Simulation summary

monoclinic Ga2O3, vanadium atom occupying a gallium lattice site, on the Ga site with 6 O neighbours at a mean 2.00 Å, net spin 1 μB at charge +1 and 2 μB at charge 0 | r2SCAN (remark: from an extrapolated curve; such barriers missed their lab check, and real ones can be far lower) | classical electron capture barrier at charge +1 from the configuration coordinate diagram: 0.02 eV
a free-standing (-111) film of 6 cation layers cut from monoclinic (P21/c) ZrO2, bare, doped with 2 Ga for Zr and 1 O vacancy per 44 Å² cell, dopants in the second cation layer | r²SCAN+rVV10 (remark: not checked against measurements) | mean Δ bond vector, doped vs undoped, in cation layer 1 from the dopant-side face: 0.87 Å | mean Δ bond vector, doped vs undoped, in cation layer 2 from the dopant-side face: 0.53 Å | mean Δ bond vector, doped vs undoped, in cation layer 3 from the dopant-side face: 0.22 Å | mean Δ bond vector, doped vs undoped, in cation layer 4 from the dopant-side face: 0.13 Å | mean Δ bond vector, doped vs undoped, in cation layer 5 from the dopant-side face: 0.08 Å | mean Δ bond vector, doped vs undoped, in cation layer 6 from the dopant-side face: 0.06 Å